Calculated properties

We ran r²SCAN on Hf12C7N4 (P3m1) and found that its mass density is 12.98 g/cc, its cohesive energy is 7.85 eV atom⁻¹ and its electronic DOS g(EF) is 0.19 per eV per atom.